DFT results

At the r2SCAN level, SrCuGa3 (Cmcm) shows an EFG tensor eigenvalue V_zz for Sr of 3.03 ×10²¹ V/m², a (V_xx − V_yy)/V_zz at the Sr site of 0.02, an abs(C_Q) for Sr of 22.3 MHz, a max. NQR freq. (Sr) of 3.72 MHz, an EFG tensor eigenvalue V_zz for Cu of -1.22 ×10²¹ V/m² and a (V_xx − V_yy)/V_zz at the Cu site of 0.84.
At the r2SCAN level, Sc4HfZr3 (Pmn21) shows an EFG tensor eigenvalue V_zz for Hf of 8.21 ×10²¹ V/m², a (V_xx − V_yy)/V_zz at the Hf site of 0.80, an abs(C_Q) for Hf of 669 MHz and a max. NQR freq. (Hf) of 134 MHz.